Relaxed structures from a DFT study of H2O2 adsorbed on fluorinated rutile SnO2(110), with 4.7 terminal F and 4.7 bridging F per nm²

They can include metastable forms and reference structures, such as a clean host or a free molecule. Learned potentials proposed many of the starting structures, and made any amorphous part.

A slab (F24H2O86Sn48), relaxed in r2SCAN+rVV10 with the first 78 atoms held:
160
Lattice="11.7086 0 0 4.0184 10.9974 0 0 0 31" pbc="T T F"
F 2.622 1.834 5.001
F 5.241 3.667 5.001
F 7.865 5.499 5.001
F 10.487 7.33 5.001
F 13.108 9.16 5.001
F 4.019 10.996 5
F 7.162 0.92 5.77
F 9.783 2.751 5.77
F 12.404 4.586 5.769
F 3.317 6.419 5.77
F 5.939 8.251 5.77
F 8.559 10.085 5.769
Sn 11.705 0.003 6.897
Sn 2.618 1.837 6.897
Sn 5.239 3.67 6.898
Sn 7.86 5.502 6.898
Sn 10.481 7.336 6.897
Sn 13.102 9.168 6.897
O 9.626 0.186 7.003
O 4.697 1.655 7.011
O 12.247 2.019 7.004
O 7.318 3.487 7.01
O 3.159 3.853 7.006
O 9.939 5.321 7.011
O 5.781 5.686 7.006
O 12.559 7.154 7.012
O 8.402 7.519 7.005
O 3.473 8.987 7.01
O 11.023 9.352 7.005
O 6.094 10.82 7.011
Sn 5.851 0.004 7.1
Sn 8.472 1.837 7.101
Sn 11.093 3.67 7.098
Sn 13.714 5.503 7.1
Sn 4.627 7.336 7.1
Sn 7.248 9.169 7.099
O 7.161 0.921 8.353
O 9.782 2.755 8.352
O 12.402 4.587 8.352
O 3.316 6.42 8.352
O 5.937 8.254 8.352
O 8.558 10.087 8.352
O 11.704 0.006 8.982
O 2.617 1.838 8.983
O 5.239 3.671 8.984
O 7.86 5.503 8.984
O 10.481 7.336 8.983
O 13.102 9.17 8.983
Sn 1.308 0.92 10.277
Sn 3.929 2.753 10.277
Sn 6.55 4.586 10.278
Sn 9.171 6.419 10.278
Sn 11.792 8.252 10.277
Sn 14.413 10.085 10.277
O 9.217 0.771 10.363
Sn 7.162 0.921 10.416
O 5.106 1.071 10.364
O 11.839 2.604 10.364
Sn 9.783 2.753 10.415
O 7.727 2.903 10.363
O 2.751 4.437 10.364
Sn 12.404 4.586 10.414
O 10.348 4.736 10.364
O 5.373 6.27 10.362
Sn 3.317 6.42 10.415
O 12.969 6.569 10.362
O 7.994 8.103 10.363
Sn 5.938 8.252 10.415
O 3.882 8.402 10.363
O 10.614 9.936 10.362
Sn 8.559 10.085 10.415
O 6.503 10.235 10.362
O 11.706 0.004 11.594
O 2.618 1.837 11.595
O 5.239 3.671 11.595
O 7.86 5.504 11.595
O 10.482 7.336 11.595
O 13.102 9.169 11.594
O 7.158 0.919 12.452
O 9.784 2.756 12.451
O 12.407 4.59 12.455
O 3.317 6.417 12.457
O 5.94 8.251 12.457
O 8.556 10.083 12.456
Sn 11.701 0.001 13.641
Sn 2.618 1.838 13.628
Sn 5.239 3.67 13.631
Sn 7.86 5.503 13.631
Sn 10.481 7.336 13.626
Sn 13.108 9.172 13.641
O 9.648 0.157 13.677
O 4.675 1.687 13.687
O 12.27 1.984 13.697
O 7.295 3.52 13.686
O 3.184 3.82 13.69
O 9.916 5.353 13.684
O 5.805 5.651 13.694
O 12.538 7.189 13.701
O 8.424 7.485 13.691
O 3.452 9.018 13.679
O 11.05 9.318 13.697
O 6.069 10.853 13.7
Sn 5.85 0.002 13.766
Sn 8.471 1.837 13.758
Sn 11.096 3.672 13.763
Sn 13.716 5.505 13.776
Sn 4.628 7.336 13.771
Sn 7.246 9.168 13.777
O 7.162 0.926 15.06
O 9.778 2.757 15.056
O 12.403 4.579 15.067
O 3.319 6.422 15.072
O 5.934 8.252 15.072
O 8.562 10.088 15.069
O 2.629 1.84 15.693
O 5.244 3.662 15.7
O 7.864 5.493 15.699
O 10.473 7.327 15.688
O 13.123 9.19 15.713
O 15.701 10.99 15.713
Sn 1.315 0.915 16.922
Sn 6.546 4.59 16.948
Sn 11.793 8.243 16.915
Sn 3.932 2.754 16.955
O 2.776 4.4 17.048
O 5.394 6.239 17.047
Sn 9.168 6.417 16.951
O 12.944 6.587 17.032
O 8.018 8.065 17.045
O 10.643 9.907 17.038
Sn 14.412 10.091 17.036
O 6.495 10.264 17.034
O 9.24 0.752 17.06
Sn 7.16 0.919 17.132
O 5.094 1.106 17.074
O 11.852 2.566 17.053
Sn 9.782 2.761 17.123
O 7.702 2.932 17.063
O 10.322 4.764 17.052
O 3.856 8.437 17.08
Sn 12.408 4.58 17.15
Sn 3.314 6.421 17.157
Sn 5.937 8.255 17.157
Sn 8.564 10.077 17.152
F 0.074 0.009 18.284
F 2.617 1.834 18.27
F 5.245 3.671 18.286
F 7.86 5.495 18.283
F 10.485 7.335 18.266
F 13.059 9.107 18.28
F 7.245 0.887 19.058
F 9.741 2.787 19.052
F 12.382 4.559 19.05
F 3.307 6.393 19.054
F 5.965 8.247 19.054
F 8.591 10.085 19.051
H 8.791 0.33 19.869
O 13.691 10.91 19.961
H 10.274 1.676 20.294
O 10.414 0.827 20.761

A slab (F24H2O86Sn48), relaxed in r2SCAN+rVV10 with the first 78 atoms held:
160
Lattice="11.7086 0 0 4.0184 10.9974 0 0 0 31" pbc="T T F"
F 2.622 1.834 5.001
F 5.241 3.667 5.001
F 7.865 5.499 5.001
F 10.487 7.33 5.001
F 13.108 9.16 5.001
F 4.019 10.996 5
F 7.162 0.92 5.77
F 9.783 2.751 5.77
F 12.404 4.586 5.769
F 3.317 6.419 5.77
F 5.939 8.251 5.77
F 8.559 10.085 5.769
Sn 11.705 0.003 6.897
Sn 2.618 1.837 6.897
Sn 5.239 3.67 6.898
Sn 7.86 5.502 6.898
Sn 10.481 7.336 6.897
Sn 13.102 9.168 6.897
O 9.626 0.186 7.003
O 4.697 1.655 7.011
O 12.247 2.019 7.004
O 7.318 3.487 7.01
O 3.159 3.853 7.006
O 9.939 5.321 7.011
O 5.781 5.686 7.006
O 12.559 7.154 7.012
O 8.402 7.519 7.005
O 3.473 8.987 7.01
O 11.023 9.352 7.005
O 6.094 10.82 7.011
Sn 5.851 0.004 7.1
Sn 8.472 1.837 7.101
Sn 11.093 3.67 7.098
Sn 13.714 5.503 7.1
Sn 4.627 7.336 7.1
Sn 7.248 9.169 7.099
O 7.161 0.921 8.353
O 9.782 2.755 8.352
O 12.402 4.587 8.352
O 3.316 6.42 8.352
O 5.937 8.254 8.352
O 8.558 10.087 8.352
O 11.704 0.006 8.982
O 2.617 1.838 8.983
O 5.239 3.671 8.984
O 7.86 5.503 8.984
O 10.481 7.336 8.983
O 13.102 9.17 8.983
Sn 1.308 0.92 10.277
Sn 3.929 2.753 10.277
Sn 6.55 4.586 10.278
Sn 9.171 6.419 10.278
Sn 11.792 8.252 10.277
Sn 14.413 10.085 10.277
O 9.217 0.771 10.363
Sn 7.162 0.921 10.416
O 5.106 1.071 10.364
O 11.839 2.604 10.364
Sn 9.783 2.753 10.415
O 7.727 2.903 10.363
O 2.751 4.437 10.364
Sn 12.404 4.586 10.414
O 10.348 4.736 10.364
O 5.373 6.27 10.362
Sn 3.317 6.42 10.415
O 12.969 6.569 10.362
O 7.994 8.103 10.363
Sn 5.938 8.252 10.415
O 3.882 8.402 10.363
O 10.614 9.936 10.362
Sn 8.559 10.085 10.415
O 6.503 10.235 10.362
O 11.706 0.004 11.594
O 2.618 1.837 11.595
O 5.239 3.671 11.595
O 7.86 5.504 11.595
O 10.482 7.336 11.595
O 13.102 9.169 11.594
O 7.158 0.919 12.452
O 9.784 2.756 12.451
O 12.408 4.59 12.454
O 3.317 6.417 12.456
O 5.94 8.251 12.456
O 8.556 10.083 12.456
Sn 11.702 0.001 13.641
Sn 2.619 1.837 13.627
Sn 5.239 3.67 13.631
Sn 7.861 5.503 13.631
Sn 10.481 7.336 13.626
Sn 13.108 9.172 13.641
O 9.648 0.158 13.677
O 4.675 1.687 13.686
O 12.27 1.984 13.697
O 7.295 3.52 13.685
O 3.184 3.82 13.69
O 9.917 5.353 13.684
O 5.805 5.651 13.693
O 12.538 7.189 13.701
O 8.424 7.485 13.69
O 3.452 9.017 13.678
O 11.05 9.318 13.697
O 6.069 10.853 13.7
Sn 5.85 0.002 13.766
Sn 8.472 1.837 13.757
Sn 11.097 3.672 13.762
Sn 13.716 5.505 13.776
Sn 4.628 7.335 13.771
Sn 7.246 9.168 13.777
O 7.162 0.926 15.06
O 9.778 2.757 15.055
O 12.404 4.579 15.067
O 3.319 6.422 15.072
O 5.934 8.252 15.072
O 8.563 10.088 15.068
O 2.631 1.84 15.692
O 5.245 3.662 15.7
O 7.865 5.492 15.698
O 10.472 7.327 15.687
O 13.125 9.19 15.713
O 15.701 10.989 15.713
Sn 1.316 0.915 16.92
Sn 6.546 4.59 16.948
Sn 11.793 8.242 16.913
Sn 3.932 2.754 16.955
O 2.777 4.399 17.048
O 5.394 6.239 17.047
Sn 9.168 6.417 16.951
O 12.944 6.586 17.031
O 8.019 8.065 17.044
O 10.643 9.907 17.036
Sn 14.412 10.092 17.04
O 6.497 10.264 17.032
O 9.241 0.752 17.056
Sn 7.16 0.918 17.131
O 5.095 1.105 17.075
O 11.852 2.565 17.051
Sn 9.782 2.761 17.122
O 7.702 2.931 17.063
Sn 12.409 4.58 17.15
O 10.323 4.764 17.051
O 3.856 8.437 17.081
Sn 3.314 6.42 17.157
Sn 5.937 8.255 17.157
Sn 8.565 10.077 17.151
F 0.08 0.008 18.283
F 2.617 1.833 18.27
F 5.246 3.67 18.286
F 7.86 5.495 18.283
F 10.486 7.335 18.265
F 13.058 9.103 18.28
F 12.383 4.557 19.05
F 7.25 0.882 19.057
F 9.741 2.788 19.051
F 3.307 6.393 19.054
F 5.966 8.247 19.054
F 8.593 10.083 19.05
H 8.8 0.317 19.857
O 13.704 10.903 19.942
H 10.274 1.672 20.279
O 10.422 0.823 20.744

A slab (F24H2O86Sn48), relaxed in r2SCAN+rVV10 with the first 78 atoms held:
160
Lattice="11.7086 0 0 4.0184 10.9974 0 0 0 31" pbc="T T F"
F 2.622 1.834 5.001
F 5.241 3.667 5.001
F 7.865 5.499 5.001
F 10.487 7.33 5.001
F 13.108 9.16 5.001
F 4.019 10.996 5
F 7.162 0.92 5.77
F 9.783 2.751 5.77
F 12.404 4.586 5.769
F 3.317 6.419 5.77
F 5.939 8.251 5.77
F 8.559 10.085 5.769
Sn 11.705 0.003 6.897
Sn 2.618 1.837 6.897
Sn 5.239 3.67 6.898
Sn 7.86 5.502 6.898
Sn 10.481 7.336 6.897
Sn 13.102 9.168 6.897
O 9.626 0.186 7.003
O 4.697 1.655 7.011
O 12.247 2.019 7.004
O 7.318 3.487 7.01
O 3.159 3.853 7.006
O 9.939 5.321 7.011
O 5.781 5.686 7.006
O 12.559 7.154 7.012
O 8.402 7.519 7.005
O 3.473 8.987 7.01
O 11.023 9.352 7.005
O 6.094 10.82 7.011
Sn 5.851 0.004 7.1
Sn 8.472 1.837 7.101
Sn 11.093 3.67 7.098
Sn 13.714 5.503 7.1
Sn 4.627 7.336 7.1
Sn 7.248 9.169 7.099
O 7.161 0.921 8.353
O 9.782 2.755 8.352
O 12.402 4.587 8.352
O 3.316 6.42 8.352
O 5.937 8.254 8.352
O 8.558 10.087 8.352
O 11.704 0.006 8.982
O 2.617 1.838 8.983
O 5.239 3.671 8.984
O 7.86 5.503 8.984
O 10.481 7.336 8.983
O 13.102 9.17 8.983
Sn 1.308 0.92 10.277
Sn 3.929 2.753 10.277
Sn 6.55 4.586 10.278
Sn 9.171 6.419 10.278
Sn 11.792 8.252 10.277
Sn 14.413 10.085 10.277
O 9.217 0.771 10.363
Sn 7.162 0.921 10.416
O 5.106 1.071 10.364
O 11.839 2.604 10.364
Sn 9.783 2.753 10.415
O 7.727 2.903 10.363
O 2.751 4.437 10.364
Sn 12.404 4.586 10.414
O 10.348 4.736 10.364
O 5.373 6.27 10.362
Sn 3.317 6.42 10.415
O 12.969 6.569 10.362
O 7.994 8.103 10.363
Sn 5.938 8.252 10.415
O 3.882 8.402 10.363
O 10.614 9.936 10.362
Sn 8.559 10.085 10.415
O 6.503 10.235 10.362
O 11.706 0.004 11.594
O 2.618 1.837 11.595
O 5.239 3.671 11.595
O 7.86 5.504 11.595
O 10.482 7.336 11.595
O 13.102 9.169 11.594
O 7.164 0.924 12.457
O 9.78 2.755 12.457
O 12.404 4.589 12.457
O 3.313 6.417 12.455
O 5.936 8.251 12.451
O 8.562 10.087 12.452
Sn 11.709 0.008 13.64
Sn 2.613 1.835 13.641
Sn 5.24 3.671 13.627
Sn 7.86 5.504 13.631
Sn 10.482 7.337 13.631
Sn 13.102 9.169 13.628
O 9.652 0.153 13.699
O 4.671 1.688 13.697
O 12.269 1.989 13.681
O 7.296 3.522 13.691
O 3.183 3.817 13.702
O 9.915 5.356 13.694
O 5.804 5.654 13.685
O 12.537 7.187 13.691
O 8.426 7.487 13.686
O 3.451 9.022 13.697
O 11.046 9.319 13.687
O 6.073 10.849 13.678
Sn 5.853 0.007 13.766
Sn 8.474 1.838 13.777
Sn 11.093 3.671 13.771
Sn 13.713 5.502 13.776
Sn 4.624 7.335 13.764
Sn 7.249 9.169 13.757
O 7.158 0.918 15.07
O 9.787 2.755 15.073
O 12.402 4.584 15.072
O 3.317 6.427 15.068
O 5.943 8.251 15.056
O 8.558 10.081 15.06
O 0.019 0.015 15.713
O 2.599 1.817 15.713
O 5.248 3.678 15.689
O 7.856 5.513 15.699
O 10.477 7.344 15.7
O 13.092 9.166 15.693
Sn 3.928 2.763 16.917
Sn 9.175 6.416 16.948
Sn 14.406 10.091 16.924
O 9.226 0.742 17.036
Sn 1.308 0.916 17.031
O 5.077 1.099 17.04
O 7.702 2.941 17.046
O 2.776 4.419 17.034
Sn 6.552 4.589 16.951
O 10.327 4.768 17.048
O 12.945 6.606 17.049
Sn 11.789 8.252 16.955
O 11.864 2.57 17.079
O 5.399 6.243 17.052
O 8.018 8.075 17.062
Sn 5.939 8.245 17.124
O 3.869 8.441 17.054
O 10.626 9.901 17.075
Sn 8.561 10.088 17.132
O 6.481 10.255 17.061
Sn 7.157 0.929 17.152
Sn 9.784 2.752 17.157
Sn 12.406 4.586 17.157
Sn 3.312 6.426 17.151
F 11.632 0 18.284
F 2.659 1.897 18.281
F 5.235 3.671 18.267
F 7.861 5.511 18.283
F 10.475 7.336 18.286
F 13.104 9.172 18.271
F 7.13 0.921 19.052
F 9.757 2.76 19.055
F 12.413 4.612 19.054
F 3.339 6.448 19.051
F 5.983 8.218 19.053
F 8.476 10.115 19.058
H 6.937 10.662 19.87
O 2.041 0.088 19.976
H 5.458 9.321 20.302
O 5.318 10.169 20.772

A slab (F24H2O86Sn48), relaxed in r2SCAN+rVV10 with the first 78 atoms held:
160
Lattice="11.7086 0 0 4.0184 10.9974 0 0 0 31" pbc="T T F"
F 2.622 1.834 5.001
F 5.241 3.667 5.001
F 7.865 5.499 5.001
F 10.487 7.33 5.001
F 13.108 9.16 5.001
F 4.019 10.996 5
F 7.162 0.92 5.77
F 9.783 2.751 5.77
F 12.404 4.586 5.769
F 3.317 6.419 5.77
F 5.939 8.251 5.77
F 8.559 10.085 5.769
Sn 11.705 0.003 6.897
Sn 2.618 1.837 6.897
Sn 5.239 3.67 6.898
Sn 7.86 5.502 6.898
Sn 10.481 7.336 6.897
Sn 13.102 9.168 6.897
O 9.626 0.186 7.003
O 4.697 1.655 7.011
O 12.247 2.019 7.004
O 7.318 3.487 7.01
O 3.159 3.853 7.006
O 9.939 5.321 7.011
O 5.781 5.686 7.006
O 12.559 7.154 7.012
O 8.402 7.519 7.005
O 3.473 8.987 7.01
O 11.023 9.352 7.005
O 6.094 10.82 7.011
Sn 5.851 0.004 7.1
Sn 8.472 1.837 7.101
Sn 11.093 3.67 7.098
Sn 13.714 5.503 7.1
Sn 4.627 7.336 7.1
Sn 7.248 9.169 7.099
O 7.161 0.921 8.353
O 9.782 2.755 8.352
O 12.402 4.587 8.352
O 3.316 6.42 8.352
O 5.937 8.254 8.352
O 8.558 10.087 8.352
O 11.704 0.006 8.982
O 2.617 1.838 8.983
O 5.239 3.671 8.984
O 7.86 5.503 8.984
O 10.481 7.336 8.983
O 13.102 9.17 8.983
Sn 1.308 0.92 10.277
Sn 3.929 2.753 10.277
Sn 6.55 4.586 10.278
Sn 9.171 6.419 10.278
Sn 11.792 8.252 10.277
Sn 14.413 10.085 10.277
O 9.217 0.771 10.363
Sn 7.162 0.921 10.416
O 5.106 1.071 10.364
O 11.839 2.604 10.364
Sn 9.783 2.753 10.415
O 7.727 2.903 10.363
O 2.751 4.437 10.364
Sn 12.404 4.586 10.414
O 10.348 4.736 10.364
O 5.373 6.27 10.362
Sn 3.317 6.42 10.415
O 12.969 6.569 10.362
O 7.994 8.103 10.363
Sn 5.938 8.252 10.415
O 3.882 8.402 10.363
O 10.614 9.936 10.362
Sn 8.559 10.085 10.415
O 6.503 10.235 10.362
O 11.706 0.004 11.594
O 2.618 1.837 11.595
O 5.239 3.671 11.595
O 7.86 5.504 11.595
O 10.482 7.336 11.595
O 13.102 9.169 11.594
O 7.164 0.92 12.457
O 9.779 2.751 12.456
O 12.401 4.586 12.451
O 3.319 6.423 12.452
O 5.941 8.254 12.456
O 8.559 10.083 12.457
Sn 11.705 0.004 13.628
Sn 2.622 1.84 13.64
Sn 5.235 3.667 13.64
Sn 7.86 5.504 13.627
Sn 10.482 7.336 13.63
Sn 13.103 9.169 13.63
O 9.649 0.153 13.69
O 4.675 1.686 13.682
O 12.273 1.986 13.697
O 7.293 3.521 13.701
O 3.181 3.822 13.679
O 9.917 5.353 13.685
O 5.804 5.65 13.697
O 12.538 7.186 13.686
O 8.426 7.486 13.691
O 3.45 9.019 13.687
O 11.048 9.317 13.694
O 6.071 10.855 13.7
Sn 5.851 0.004 13.772
Sn 8.47 1.836 13.777
Sn 11.091 3.668 13.763
Sn 13.715 5.504 13.756
Sn 4.63 7.337 13.766
Sn 7.25 9.17 13.777
O 7.159 0.92 15.073
O 9.79 2.752 15.068
O 12.404 4.591 15.056
O 3.313 6.42 15.06
O 5.934 8.25 15.07
O 8.56 10.089 15.073
O 2.634 1.854 15.712
O 5.214 3.66 15.712
O 7.87 5.508 15.69
O 10.489 7.329 15.698
O 13.109 9.162 15.699
O 15.718 10.994 15.694
Sn 1.31 0.912 16.926
Sn 6.557 4.583 16.919
Sn 11.79 8.257 16.947
O 9.244 0.736 17.05
Sn 3.924 2.756 17.027
O 7.717 2.933 17.035
O 5.389 6.234 17.042
Sn 9.173 6.422 16.951
O 8.02 8.067 17.046
O 10.637 9.905 17.048
Sn 14.412 10.083 16.955
O 6.478 10.253 17.037
O 5.082 1.106 17.078
O 11.871 2.579 17.056
O 2.762 4.409 17.064
Sn 12.397 4.591 17.123
O 10.331 4.77 17.052
Sn 3.319 6.421 17.132
O 12.951 6.602 17.061
O 3.852 8.425 17.075
Sn 7.162 0.923 17.157
Sn 9.787 2.748 17.151
Sn 5.943 8.246 17.152
Sn 8.557 10.087 17.157
F 11.708 0.004 18.272
F 2.591 1.772 18.284
F 5.304 3.689 18.281
F 7.861 5.499 18.268
F 10.489 7.334 18.283
F 13.1 9.163 18.285
F 7.188 0.92 19.055
F 9.817 2.766 19.052
F 12.385 4.643 19.053
F 3.312 6.334 19.059
F 5.927 8.222 19.052
F 8.556 10.059 19.055
H 3.281 4.708 19.874
O 3.388 3.74 19.99
H 1.523 3.776 20.305
O 2.269 3.351 20.774
